1. HfB2 (P6/mmm), dissolved Ni, rich limits set by the pure elements or spontaneous vacancies, ignoring other compounds: optB86b-vdW on r²SCAN geometries (remark: the same calculation in r2SCAN missed its lab check; may not be converged with the cell's size; this route is in doubt) equilibrium activation energy of diffusion by Hf vacancies, from its most stable site (Hf-rich) 13.26 eV, equilibrium activation energy of diffusion by Hf vacancies, from its most stable site (B-rich) 6.11 eV